GeSi₂N₄ [P2₁/m] | optB88-vdW | calculated band gap 3.51 eV
GaAl₂Sb₃ [P3m1] | GW (G0W0 from PBE) | calculated band gap 1.01 eV
ordered Cd₀.₅Zn₀.₅S [R3m], -1% isotropic strain within the (101̄0) plane | HSE06@PBE | calculated band gap 2.39 eV
MnNiPI [P3m1], cell parameters taken from MnZnPI | GGA-PBE | calculated band gap 0.00 eV
ScAuGe [P63mc], at 10 GPa | PBE+SOC | calculated band gap 0.00 eV
CuAuZn2Ge2 [R3m], -2% uniaxial strain along [0001] | optB88-vdW | calculated band gap 0.00 eV
Au₂TeO₃ [Pma2], cell parameters taken from Ag₂TeO₃ | rev-vdW-DF2 | calculated band gap 0.48 eV
Ru₂AsS [Pmm2] | r²SCAN | calculated band gap 0.00 eV
Ba₂Hf₂N₃F₃ [P4mm] | GGA-PBE | calculated band gap 0.00 eV
rutile germanium dioxide | revTPSS | calculated band gap 1.87 eV [expt.: optical gap 5.35 eV (rutile, direct-allowed transition)]
ordered Ge₀.₅Si₀.₅C [P3m1], +1% isotropic strain within the (0001) plane | r²SCAN | calculated band gap 2.04 eV
hafnium disilicide (HfSi₂) [P6₄22] | GGA-PBE | calculated band gap 0.00 eV [expt.: HfSi2 (Cmcm): band gap 0 eV (metallic, no gap)]